{"formula": "Ga_Si near the Si3N4/Al0.25Ga0.75N polar-face interfaces", "case": "amorphous Si3N4 on Al0.25Ga0.75N(0001) (metal polarity), interface 1, 1.9 Å into the Si3N4, N coordination 4", "xc": "hybrid DFT (HSE06)", "remark": "one site in one model; includes a wider rearrangement of the stack; involves a charge at which the stack's own anions bond to each other; the defect moves or rebonds away from this site; this method missed its lab check", "spacing of the (q/q−1) and (q+1/q) charge transition levels, U_eff = ε(q/q−1) − ε(q+1/q), at q = 0 [eV]": -1.07}